Computed values

## O-covered W(110) (0.50 ML, threefold sites, 2×1), surface W atom (bonded to O and 10 W, and to O of the adsorbate; 1.1 Å below the adsorbate-free surface's top heavy atom; one of 4 alike) beside reacted RuO4 (split into O2Ru (on W) and 2 × O (on W)), surface coverage 0.88 nm⁻²
r2SCAN ΔSCF on r2SCAN+rVV10 geometries results
remark: its lab check passed, but had no case like this; other products may be lower
W 4f7/2 binding energy (referenced to the Fermi level, calibrated to one measured line): 31.76 eV
W 4f7/2 chemical shift referenced to the substrate's own W 4f7/2 line: 0.37 eV
W 4f7/2 initial-state shift vs. the substrate line: 0.49 eV
W 4f7/2 XPS shift due to final-state effects, measured from the substrate's own peak: -0.12 eV